Within DD-RSH-CAM, trigonal SrSnV2O8 [P-3m1, trigonal] (-3% biaxial strain in the (11-20) plane) is found to have a calculated band gap of 6.8 eV.
Within LDA+U, tetragonal NaErO2 [I4_1/amd, tetragonal] is found to have a calculated band gap of 2.8 eV.